Computed values

* AbA CaC AbA BcB AbA BcB-stacked 6-layer WSe$_2$, stacking notation starts at the bottom, capitals mark anions: HSE06 on r²SCAN+rVV10 geometries (remark: not checked against measurements) share of the valence band maximum on layer 6 from the bottom 5 %, conduction band minimum relative to the vacuum above (at 0.56 of the way from Γ to K) -3.652 eV, share of the conduction band minimum on layer 1 from the bottom 10 %, share of the conduction band minimum on layer 2 from the bottom 31 %, share of the conduction band minimum on layer 3 from the bottom 29 %, share of the conduction band minimum on layer 4 from the bottom 17 %